First-principles data

DFT-r2SCAN gives an O atom (neighbours Ga at 1.83 Å (which has 4 O), Ga at 1.85 Å (3 O), Zn at 1.99 Å (4 O); 3.44 Å from the defect) at an O vacancy holding one H (charge -1; as H on metal; the missing O was bonded to 2 Ga and 1 Zn; nearest metals Ga at 1.4 Å, Ga at 2.0 Å, Zn at 2.0 Å, Ga at 3.3 Å and Ga at 3.5 Å) in amorphous Ga-Zn oxide (Ga:Zn = 1:1) (remark: not checked against measurements; a learned potential made the glass; metals trap two of the electrons; includes a lasting rearrangement of the glass; without the cell's charged background, about 0.2 eV higher per unit of positive charge; with the core hole its sign may differ) an initial-state O 1s binding-energy shift (relative to its element's mean in the defect-free film) of -0.18 eV and an initial-state O 1s binding-energy shift (relative to the same atom without the defect) of -0.31 eV.
DFT-r2SCAN gives an O atom (bonded to 1 In and 2 Ga; 2.89 Å from the defect) at interstitial H (charge -1; as H on metal; nearest metals Ga at 1.6 Å, Zn at 1.8 Å, Ga at 2.8 Å, Ga at 2.9 Å and Ga at 3.0 Å) in amorphous In-Ga-Zn oxide (In:Ga:Zn = 1:4:1) (remark: not checked against measurements; a learned potential made the glass; usually not the lowest form at this charge; without the cell's charged background, about 0.2 eV higher per unit of positive charge; with the core hole its sign may differ) an initial-state O 1s binding-energy shift (relative to its element's mean in the defect-free film) of 0.07 eV and an initial-state O 1s binding-energy shift (relative to the same atom without the defect) of -0.12 eV.
DFT-r2SCAN gives an O atom (bonded to 1 In and 2 Zn; to 2 In and 2 Zn without the defect; 2.80 Å from the defect) at an O vacancy holding one H (charge -1; as H on metal; the missing O was bonded to 3 In and 1 Zn; nearest metals Zn at 1.8 Å, In at 1.9 Å, Zn at 2.0 Å, In at 2.8 Å and In at 3.7 Å) in a-InZnO (In:Zn = 1:3) (remark: not checked against measurements; a learned potential made the glass; it may ionize in a larger cell; metals trap two of the electrons, and in HSE06 such forms are almost never as stable as charge +1; includes a lasting rearrangement of the glass; without the cell's charged background, about 0.2 eV higher per unit of positive charge; with the core hole its sign may differ) an initial-state O 1s binding-energy shift (relative to its element's mean in the defect-free film) of -0.19 eV and an initial-state O 1s binding-energy shift (relative to the same atom without the defect) of -0.36 eV.
DFT-r2SCAN predicts that an O atom (bonded to 4 In; 3.77 Å from the defect) (the higher in shift of 2 such) at an O vacancy with one H 3.3 Å away (charge -1; as H on metal; the missing O was bonded to 2 Ga and 1 Zn; the metals nearest to the vacant site are Ga at 1.6 Å, In at 2.0 Å, Ga at 2.2 Å, Zn at 3.3 Å and In at 3.7 Å) in amorphous In-Ga-Zn-O (In:Ga:Zn = 10:1:1) (remark: not checked against measurements; a learned potential made the glass; it may ionize in a larger cell; metals trap two of the electrons, and in HSE06 such forms are almost never as stable as charge +1; includes a lasting rearrangement of the glass; without the cell's charged background, about 0.2 eV higher per unit of positive charge; with the core hole its sign may differ) has an initial-state O 1s binding-energy shift (relative to its element's mean in the defect-free film) of -0.08 eV and an initial-state O 1s binding-energy shift (relative to the same atom without the defect) of 0.12 eV.
DFT-r2SCAN gives an O atom (bonded to 1 In and 2 Zn; 3.83 Å from the defect) at an O vacancy with one H 2.3 Å away (charge -1; as H on metal; the missing O was bonded to 2 In and 1 Zn; the metals nearest to the vacant site are In at 1.6 Å, In at 1.8 Å, Zn at 2.3 Å, Zn at 2.8 Å and Zn at 3.3 Å) in amorphous In-Ga-Zn-O (In:Ga:Zn = 2:1:2) (remark: not checked against measurements; a learned potential made the glass; metals trap two of the electrons, and in HSE06 such forms are almost never as stable as charge +1; without the cell's charged background, about 0.2 eV higher per unit of positive charge; with the core hole its sign may differ) an initial-state O 1s binding-energy shift (relative to its element's mean in the defect-free film) of -0.72 eV and an initial-state O 1s binding-energy shift (relative to the same atom without the defect) of -0.22 eV.
DFT-r2SCAN predicts that an O atom (bonded to 3 Ga; 3.16 Å from the defect) at an O vacancy holding one H (charge -1; as H on metal; the missing O was bonded to 1 In and 2 Ga; nearest metals Ga at 1.4 Å, Ga at 1.6 Å, In at 2.4 Å, Ga at 2.9 Å and Ga at 3.4 Å) in a-InGaO (In:Ga = 1:5) (remark: not checked against measurements; a learned potential made the glass; metals trap two of the electrons, and in HSE06 such forms are almost never as stable as charge +1; without the cell's charged background, about 0.2 eV higher per unit of positive charge; with the core hole its sign may differ) has an initial-state O 1s binding-energy shift (relative to its element's mean in the defect-free film) of -0.32 eV and an initial-state O 1s binding-energy shift (relative to the same atom without the defect) of -0.29 eV.
DFT-r2SCAN gives an O atom (bonded to 3 In; 3.89 Å from the defect) at interstitial H (charge +1; as a hydroxyl; nearest metals In at 2.6 Å, In at 2.7 Å, In at 3.1 Å, In at 3.3 Å and In at 3.4 Å) in non-crystalline In2O3 (remark: not checked against measurements; a learned potential made the glass; includes a lasting rearrangement of the glass; without the cell's charged background, about 0.2 eV higher per unit of positive charge; with the core hole its sign may differ) an initial-state O 1s binding-energy shift (relative to its element's mean in the defect-free film) of -0.27 eV and an initial-state O 1s binding-energy shift (relative to the same atom without the defect) of -0.02 eV.
DFT-r2SCAN gives an O atom (bonded to 1 Ga and 2 Zn; 3.32 Å from the defect) at interstitial H (charge +1; as a hydroxyl; nearest metals Zn at 2.4 Å, Ga at 2.5 Å, In at 2.7 Å, In at 2.7 Å and In at 3.0 Å) in amorphous In-Ga-Zn oxide (In:Ga:Zn = 5:1:6) (remark: not checked against measurements; a learned potential made the glass; includes a lasting rearrangement of the glass; without the cell's charged background, about 0.2 eV higher per unit of positive charge; with the core hole its sign may differ) an initial-state O 1s binding-energy shift (relative to its element's mean in the defect-free film) of -0.13 eV and an initial-state O 1s binding-energy shift (relative to the same atom without the defect) of 0.06 eV.